Simulation summary

| compound | system | theory | remark | result |
|---|---|---|---|---|
| hydroxylated (0001) surface of α-quartz SiO2 (geminal silanols, 9.7 OH/nm²) | ordered monolayer of the aminosilane C6H17NSi (O-H* + R-SiMe2(NMe2) → O-SiMe2R* + HNMe2, R = ethyl), 2.44 molecules per nm², 2 per cell | rev-vdW-DF2 | not checked against measurements | energy of reaction per attached molecule starting from the unfunctionalised substrate and the gas (negative if downhill) -0.73 eV; monolayer formation energy per unit area from the uncoated surface and the gas (negative if favourable) -1.8 eV/nm² |
| unmodified copper (100) | ordered monolayer of the sulfonic acid C18H38O3S (R-SO3H → RSO3* + ½ H2, R = octadecyl), 3.94 molecules per nm², 1 per cell | rev-vdW-DF2 | not checked against measurements | energy of reaction per attached molecule starting from the unfunctionalised substrate and the gas (negative if downhill) -2.76 eV; monolayer formation energy per unit area from the uncoated surface and the gas (negative if favourable) -10.9 eV/nm²; Φ_bare 4.86 eV |
| bare monoclinic HfO2(-111) | ordered monolayer of the phosphonic acid C11H23O3P (R-PO(OH)2 → RPO3H* + H*, R = undec-10-enyl, H* on a surface anion), 2.29 molecules per nm², 1 per cell | optB88-vdW on rev-vdW-DF2 geometries | not checked against measurements; protons moved, so the layer isn't quite the equation's product | energy of reaction per attached molecule starting from the unfunctionalised substrate and the gas (negative if downhill) -4.73 eV |
| adsorbate-free anatase TiO2(101) | ordered monolayer of the thiol C12H23F3S (R-SH → RS* + H*, R = 12,12,12-trifluorododecyl, H* on a surface anion), 2.58 molecules per nm², 1 per cell | BEEF-vdW on rev-vdW-DF2 geometries | not checked against measurements; protons moved, so the layer isn't quite the equation's product | energy of reaction per attached molecule starting from the unfunctionalised substrate and the gas (negative if downhill) -1.45 eV |
| unmodified ruthenium (0001) | ordered monolayer of the thiol C11H24S (R-SH → RS* + ½ H2, R = undecyl), 4.54 molecules per nm², 2 per cell | optB88-vdW on rev-vdW-DF2 geometries | not checked against measurements | energy of reaction per attached molecule starting from the unfunctionalised substrate and the gas (negative if downhill) -3.25 eV |
| clean α-Al2O3(0001) surface | ordered monolayer of the sulfonic acid C18H38O3S (R-SO3H → RSO3* + H*, R = octadecyl, H* on a surface anion), 5.11 molecules per nm², 1 per cell | BEEF-vdW on rev-vdW-DF2 geometries | not checked against measurements | energy of reaction per attached molecule starting from the unfunctionalised substrate and the gas (negative if downhill) -2.99 eV |
| unmodified tungsten (110) | ordered monolayer of the amine C4H11N (R-NH2 → RNH2*, R = butyl), 4.04 molecules per nm², 2 per cell | BEEF-vdW on rev-vdW-DF2 geometries | not checked against measurements | energy of reaction per attached molecule starting from the unfunctionalised substrate and the gas (negative if downhill) -1.02 eV; Φ_bare 5.07 eV |
| unmodified molybdenum (110) | ordered monolayer of the alkyne C20H38 (R-C≡CH → RCC* + ½ H2, R = octadecyl), 4.77 molecules per nm², 1 per cell | rev-vdW-DF2 | not checked against measurements | energy of reaction per attached molecule starting from the unfunctionalised substrate and the gas (negative if downhill) -4.83 eV; monolayer formation energy per unit area from the uncoated surface and the gas (negative if favourable) -23.0 eV/nm²; Φ_bare 4.82 eV |